Computed values

1. MnIn2F8 (C2/m), at 300 K: r2SCAN+U cutoff frequency for 50% of the phonon heat transport in 100 nm grains 62 cm-1, cutoff frequency for 90% of the phonon heat transport in 100 nm grains 211 cm-1
2. FeCoAl12 (Amm2): DFT-r2SCAN median phonon energy weighted by contribution to the resistivity at 77 K 13 meV